rhombohedral BeCd<sub>4</sub>S<sub>2</sub>Se<sub>3</sub> [R3m, #160] by PBEsol (remark: without LO-TO splitting) => highest zone-center phonon frequency 540 cm⁻¹
TaNb3Sn2 [Amm2] by PET-OMat-S (machine-learned potential) => volume 19.4 Å³ per atom
tetragonal Mg<sub>5</sub>O<sub>7</sub>Zn<sub>2</sub> [I4/mmm, #139] by TASK => theoretical band gap 4.32 eV
tetragonal Cu<sub>3</sub>In<sub>3</sub>NbTa [P4mm, #99] by HSE06 => formation energy 0.21 eV per atom
orthorhombic Ga<sub>2</sub>IrSc [Cmcm, #63], P = 4.5 GPa by r2SCAN => longest distance from Ir to its first shell of neighbours 2.927 Å, change in volume -3.232 %
rhombohedral NaYS<sub>2</sub> (sodium yttrium sulfide) [R-3m, #166] by PBE0-1/3 => theoretical smallest direct gap 5.505 eV
monoclinic Al<sub>6</sub>Y<sub>2</sub>Zn [C2/m, #12] by r2SCAN => density of states within about 0.2 eV of the Fermi level 0.269 states/eV per atom
tetragonal ordered ZnSe<sub>0.8</sub>Te<sub>0.2</sub> [I-4m2, #119], -2% isotropic strain within the (100) plane by PBEsol => theoretical smallest direct gap 0.956 eV